DFT results

the gas-phase dissociation Sn(NHMe)4⁻ → Sn(NHMe)3⁻ + NHMe by ωB97M-V//ωB97X-D3(BJ) (remark: not checked against measurements) => dissociation energy at 0 K 0.80 eV
the gas-phase dissociation AlEt3⁻ → AlEt2 + C2H5⁻ by ωB97M-V//ωB97X-D3(BJ) (remark: not checked against measurements; the ion is at best metastable) => dissociation energy at 0 K 3.53 eV